Relaxed structures from a DFT study of these cases:
- the sublimation Ga2(C2H7N2)2H4(s) → Ga2(C2H7N2)2H4(g) (C2H7N2 has SMILES CN(C)[NH-]); molecular crystal
- the sublimation 1/2 Ga2(C2H7N2)2H4(s) → GaC2H9N2(g) (C2H7N2 has SMILES CN(C)[NH-]); molecular crystal
- gaseous Ga2(C2H7N2)2H4 in the saturated vapor over solid Ga2(C2H7N2)2H4 (C2H7N2 has SMILES CN(C)[NH-]); molecular crystal
- gaseous GaC2H9N2 in the saturated vapor over solid Ga2(C2H7N2)2H4 (C2H7N2 has SMILES CN(C)[NH-]); molecular crystal
- gaseous Ga2(C2H7N2)2H4 (C2H7N2 has SMILES CN(C)[NH-])
- gaseous GaC2H9N2, the monomer of Ga2(C2H7N2)2H4 (C2H7N2 has SMILES CN(C)[NH-])

They can include metastable forms, forms that only their symmetry keeps from distorting, and reference structures, such as a clean host or a free molecule. Many lattices were held, and may come from another functional.

A free molecule (2 C, 1 Ga, 9 H and 2 N atoms), relaxed in rev-vdW-DF2:
14
pbc="F F F"
H 1.5 -1.273 -0.105
H -1.063 -2.037 -1.709
H -2.092 -1.927 0.903
H 0.73 1.392 1.543
H -0.902 1.796 0.88
H -0.697 0.417 2.01
H 1.653 1.082 -0.77
H 0.046 1.605 -1.384
H 0.725 0.036 -1.907
N 0.707 -1.145 0.537
N -0.015 0.075 0.059
Ga -1.004 -1.739 -0.183
C -0.233 0.979 1.191
C 0.642 0.737 -1.065
